First-principles data

Calculations on the reaction Al(acac)Cl2* → Al(acac)Cl* + Cl* on Al/Co-terminated CoAl(110) (acac: acetylacetonate) with rev-vdW-DF2 (remark: this method missed its lab check; the saddle has no imaginary mode on a rigid slab) yield an intrinsic activation energy of the surface step, from the adsorbed reactant of 0.30 eV and an Ea,app (from the gas-phase reactant) of -1.81 eV.
With HSE06 on r2SCAN geometries, we obtain for a Zn atom (bonded to 4 O; 2.49 Å from the defect) at interstitial H (charge -1; as a hydroxyl; nearest metals Zn at 2.3 Å, In at 2.4 Å, Zn at 2.4 Å, Zn at 2.5 Å and Zn at 2.8 Å) in InGaZnO4 in the amorphous state (remark: such values missed their lab check; a learned potential made the glass; it may ionize in a larger cell; metals trap two of the electrons, and in HSE06 such forms are almost never as stable as charge +1; includes a lasting rearrangement of the glass) an electric quadrupole interaction constant C_Q(⁶⁷Zn) of -21.9 MHz.
With B2GP-PLYP-D3(BJ)//ωB97X-D3(BJ), we obtain for the gas-phase ion-pair formation e⁻ + SiI(NMe2)2 → Si(NMe2)2⁺ + I⁻ + e⁻ (remark: not checked against measurements) a thermochemical threshold at 0 K of 6.01 eV.
Calculations on AlHF2* → AlHF* + F* on W(110) with harmonic transition-state theory on r2SCAN+rVV10//rev-vdW-DF2 (remark: the same calculation in rev-vdW-DF2 missed its lab check on barriers) yield a lg(k_fwd/s⁻¹) at 200 °C of 7.0, a lg(k_fwd/s⁻¹) at 300 °C of 8.1, a lg(k_fwd/s⁻¹) at 400 °C of 8.8, a log10 of the reverse rate coefficient in s⁻¹ per surface site at 300 °C, for unit coverages of the reacting species of 10.3 and a log10 of the fraction of gas-phase collisions with the surface that lead to reaction at 300 °C of 0.0.